With r2SCAN, we obtain for rhombohedral Ba3La4O9 (R3) a strain at the best match to Si(111) that keeps its symmetry of 4.8 %, a smallest cell that fits Si(111) within 2% of 244 Å², a strain at the best simple match to Si(111) that keeps its symmetry of 4.8 % and a strain at the best simple match to Si(111) of 4.8 %.